Computed values

CsClF6 (R-3m), +2% uniaxial strain along [11-20] / PBEsol (remark: without LO-TO splitting) / top optical phonon 603 cm-1
Ba2CoSbO6 (Fm-3m) / SCAN (remark: not the ground state; doubtful: the run may have ended in a false, metastable or unconverged electronic or spin state) / calculated band gap 0.00 eV
Ge7STe6 (R-3m) / WC (remark: doubtful: it includes the strain energy of another functional's geometry) / energy of formation -0.16 eV/atom
LaLuS3 (Cmcm) / MACE-MPA-0 (machine-learned potential) / volume 23.5 Å³/atom
MgPb3O4 (P-43m) / PBEsol / volume 18.8 Å³/atom
VRuGe (P-6m2), at the lattice parameters of NbRuGe / HSE12s (remark: without LO-TO splitting) / top optical phonon 250 cm-1
InGaAl2P4 (Cm) / PBE0 / calculated smallest direct gap 3.196 eV
SrZrSeO6 (P312), on the lattice of SrZrTeO6 / HSE06 / calculated smallest direct gap 3.525 eV
MgRh2Al (P4/mmm) / r2SCAN / elastic constant C13 109.1 GPa / elastic constant C33 305.1 GPa / elastic constant C44 101.8 GPa / Poisson's ratio (Hill average) 0.258 / longitudinal speed of sound in a polycrystal 6.301 km/s / transverse speed of sound in a polycrystal 3.597 km/s
ZrPtPdZn (Imm2) / PBEsol / energy of formation -0.77 eV/atom
chalcopyrite ZnSiN2, +1% equibiaxial strain in (110) / HSE06 / lowest optical phonon at the zone centre (negative if imaginary) 184.0 cm⁻¹
Ba3CaSi8 (R32) / SCAN (remark: doubtful: it includes the strain energy of another functional's geometry) / energy of mixing from BaSi2 and CaSi2 in the P4332 structure 6.374 meV/atom
Ga4AlP4Sb (Imm2), -3% equibiaxial strain in (001) / PBEsol / lowest optical phonon at the zone centre (negative if imaginary) 51.21 cm⁻¹
ZnAg2SiTe4 (I-42m) / EV93 / hole mass (harmonic mean over directions) 0.212 m_e
YTi2N3 (I4/mmm), under 6 GPa / r2SCAN (remark: without LO-TO splitting) / top optical phonon 627 cm-1
InAl2NP2 (Imm2), -1.5% equibiaxial strain in (001) / PBEsol / energy relative to the unstrained cell 3.410 meV/atom / mean in-plane stress, positive in tension -1.987 GPa
AgCuAl (P-6m2) / HSE06 / energy of formation -0.07 eV/atom
MnCo5Ni2 (I4/mmm) / PBEsol / net moment 1.41 μB/atom
Sc3GaAlN5 (R3m) / r2SCAN / lowest optical phonon at the zone centre (negative if imaginary) 63.55 cm⁻¹
LaLuCu2O2Te2 (P4mm) / rSCAN / calculated band gap 1.43 eV
Sr4AsBiO (I4mm) / r2SCAN / energy of formation -1.79 eV/atom
Hf2N2Se (Immm), on the lattice of Hf2N2S / PBEsol / calculated band gap 1.84 eV
HfZr2VN4 (Pmmm) / r2SCAN / net moment 0.27 μB/atom
A15 Nb / PBEsol / density of states within about 0.4 eV of the Fermi level 1.371 states/eV per atom / highest zone-centre vibration of the computed cell 226.8 cm⁻¹